First-principles data

## LaMg4Pd (space group Cmcm)
DFT (r2SCAN) results
density: 3.95 g/cm³
energy relative to the most stable decomposition products: 42 meV atom⁻¹
cohesive energy per atom: 2.82 eV atom⁻¹
density of states at the Fermi level: 0.75 per eV per atom

## AlGeO$_3$ (space group No. 148)
DFT (r2SCAN) results
density: 5.32 g/cm³
energy relative to the most stable decomposition products: 454 meV atom⁻¹
cohesive energy per atom: 5.21 eV atom⁻¹

## Sr$_6$MnScB$_6$O$_{18}$ (space group No. 2)
r2SCAN+U results
density: 4.24 g/cm³
energy relative to the most stable decomposition products: -2 meV atom⁻¹

## Rh$_2$Y$_2$Ge (space group No. 15)
DFT (r2SCAN) results
density: 7.64 g/cm³
energy relative to the most stable decomposition products: 42 meV atom⁻¹
cohesive energy per atom: 5.54 eV atom⁻¹
density of states at the Fermi level: 0.65 per eV per atom